Compound	Symmetry	experiment	Method	Result
SrRh2O4	P21/m	-	DFT (r2SCAN)	density ρ 6.34 g/cm³; E_hull (compound itself excluded from the hull) -38 meV/atom; cohesive energy (E_coh) 5.03 eV per atom
RuBe3	Pmmn	-	DFT (r2SCAN)	density ρ 5.80 g/cm³; E_hull (compound itself excluded from the hull) -33 meV/atom; cohesive energy (E_coh) 4.82 eV per atom; DOS(E_F) 0.06 per eV per atom
BeGeO3	C2/m	-	DFT (r2SCAN)	density ρ 5.07 g/cm³; E_hull (compound itself excluded from the hull) 60 meV/atom; cohesive energy (E_coh) 5.47 eV per atom
ZrTiGeO6	P312	-	DFT (r2SCAN)	density ρ 5.27 g/cm³; E_hull (compound itself excluded from the hull) 73 meV/atom; cohesive energy (E_coh) 6.38 eV per atom
ordered KI1.5Br0.5	C2/m	-	r²SCAN+rVV10	density ρ 3.50 g/cm³; E_hull (compound itself excluded from the hull) 65 meV/atom; cohesive energy (E_coh) 2.45 eV per atom
CsAu3S2	P-3m1	-	r²SCAN+rVV10	density ρ 7.84 g/cm³; E_hull (compound itself excluded from the hull) -30 meV/atom; cohesive energy (E_coh) 3.58 eV per atom
SbOBr	Pmn21	-	r²SCAN+D4	density ρ 5.77 g/cm³; E_hull (compound itself excluded from the hull) 32 meV/atom
NaSr3N	P63/mmc	-	r²SCAN+rVV10	density ρ 2.74 g/cm³; E_hull (compound itself excluded from the hull) 9 meV/atom; cohesive energy (E_coh) 2.78 eV per atom; DOS(E_F) 0.54 per eV per atom
half-Heusler LiAlSn	F-43m	-	DFT (r2SCAN)	density ρ 3.85 g/cm³; E_hull (compound itself excluded from the hull) -12 meV/atom; cohesive energy (E_coh) 3.04 eV per atom
cubic perovskite KMgF3	-	density 3.15 g/cm³ (perovskite, single crystal, 293 K, bulk density)	DFT (r2SCAN)	density ρ 3.17 g/cm³; E_hull (compound itself excluded from the hull) -24 meV/atom; cohesive energy (E_coh) 4.62 eV per atom
LiFe2P2	I4/mmm	-	DFT (PBEsol)	density ρ 4.86 g/cm³; DOS(E_F) 0.74 per eV per atom
BaSi2	P6/mmm	BaSi2 (orthorhombic BaSi2 type, Pnma): density 3.54 g/cm³	r²SCAN+rVV10	density ρ 4.31 g/cm³; cohesive energy (E_coh) 4.38 eV per atom; DOS(E_F) 0.603 per eV per atom